| crystal | symmetry | case | method | remark | isotropic ¹⁴N hfcc [MHz] | axial part b of the ¹⁴N hyperfine interaction (A∥ = a_iso + 2b) [MHz] |
|---|---|---|---|---|---|---|
| wurtzite AlN | P63mc | Zn on Al's site next to interstitial H, charge -1, spin 1/2, about Cs symmetry, nucleus: N with 4 Al at 1.88 to 1.91 Å, 2.33 Å from the atom with the most spin | r²SCAN on HSE06 geometries | this charge is never the stable one; in a test radical the isotropic part was over 25% off the all-electron value | 9.95 | 3.06 |